DFT results

MACE-MPA-0 (machine-learned potential) predicts that Y2BiO2 (space group I4/mmm) (+1.2% uniaxial strain along [100]) has a volume of 20.6 Å³ per atom.
DFT-LDA predicts that AgCuBi (space group I4/mmm) (+1.2% uniaxial strain along [100]) has a density of states within about 0.2 eV of the Fermi level of 0.432 states/eV per atom, an energy relative to the unstrained cell of 0.577 meV/atom and a uniaxial stress, positive in tension of 0.885 GPa.
LAK predicts that Au5NiBi (space group P4/mmm) (remark: doubtful: it includes the strain energy of another functional's geometry) has a formation energy of 0.20 eV per atom.
vdW-DF2 predicts that Cu3AgSn5 (space group I-4m2) (remark: doubtful) has a density of states within about 0.2 eV of the Fermi level of 0.377 states/eV per atom.
mBJ predicts that GaAl4N5 (space group I4/m) (-4.5% uniaxial strain along [100]) has a hole mass (harmonic mean over directions) of 0.653 m_e.
r2SCAN+rVV10 predicts that Sn5Si8C (space group R3m) has a density of states within about 0.4 eV of the Fermi level of 0.146 states/eV per atom.
LAK gives BiVO3 (space group R3c) a magnetic moment of 0.40 μB per atom.
r2SCAN meta-GGA gives InAs4Al2N7 (space group R3m) (on the lattice of InGa4Al2N7) a density of states within about 0.4 eV of the Fermi level of 0.257 states/eV per atom.